Calculated properties

Task: estimate the r2SCAN meta-GGA result for the (001) surface of orthorhombic Ti$_{15}$ScNaO$_{32}$ (Pmm2, no. 25) (remark: may be polar).
Answer: surface energy σ 0.20 J/m²